According to DFT (r2SCAN), the (100) surface of K2CuVSe4 (space group Fddd) (4.2 Å film) has a net magnetic moment of 0.2 μB per atom.
According to BEEF-vdW, Co substituting for Cu in AuCu3 (space group P63/mmc) (1 in 18) (remark: doubtful: it includes the strain energy of another functional's geometry) has a substitution energy of 0.7 eV.